DFT results

Q: What does HSE06 give for a neutral Sb-on-As antisite (site 2 of 2) in InAl4As2Sb3 (space group Cm) (30-atom cell)?
A: The theoretical widest gap near the Fermi level is 1.540 eV and the theoretical gap between filled and empty levels is 1.540 eV.

Task: estimate the PBEsol result for Al5P2As2Sb (010) (space group Cm, no. 8) (6.0 Å slab).
Answer: electron affinity 5.17 eV

Q: What does r²SCAN+rVV10 give for Si_Se in 1T-TiSe2 (substitution level 1/18)?
A: The substitution energy is 3.52 eV.

Q: What does r²SCAN+SOC give for the (10-11) surface of Ca-Pt compound Ca4Pt3 (space group R-3m, no. 166) (8.3 Å slab)?
A: The work function is 2.43 eV.

Task: estimate the WC result for Sb substituting for Zn in BaZnP2O7 (space group P-1) (1 in 4) (remark: doubtful: it includes the strain energy of another functional's geometry).
Answer: substitution energy 3.33 eV

Q: What does PBEsol give for zircon-type VYbO4 (100) (3.5 Å slab) (remark: 4f levels left out)?
A: The ionization potential is 7.11 eV.

Q: What does HSE06 give for the (010) surface of rubidium lithium vanadium sulfide (Rb2LiVS4) (space group Fddd, no. 70) (16.3 Å slab)?
A: The mean distance to the nearest neighbour is 2.460 Å, the distance between the film's outermost nuclei is 15.42 Å and the shortest distance between two atoms is 2.113 Å.

Task: estimate the mBEEF result for Zr substituting for Al in A15 Mo3Al (space group Pm-3n) (1 in 8).
Answer: density of states within about 0.4 eV of the Fermi level 0.467 states/eV per atom

Task: estimate the r2SCAN result for v_Mg (q = 0) in VMgSiO5 (space group Cc, no. 9) (vs. pure elements, 32 atoms/cell).
Answer: defect formation energy 5.18 eV

Task: estimate the PET-MAD-S 1.6+D3(BJ) (machine-learned potential) result for francium sodium sulfide (FrNaS) (space group Cmcm, no. 63).
Answer: volume 34.8 Å³ per atom

Task: estimate the HSE06 result for the (100) surface of niobium palladium silicide (Nb2PdSi2) (space group P4/mbm, no. 127) (12.8 Å slab).
Answer: work function 3.75 eV

Task: estimate the r2SCAN result for the (11-20) surface of vanadium iron antimonide (VFeSb) (space group P63/mmc, no. 194) (6.5 Å slab) (remark: doubtful).
Answer: density of states within about 0.2 eV of the Fermi level 0.820 states/eV per atom, spin polarisation near the Fermi level 5.70 % and largest spin moment on one atom 3.013 μB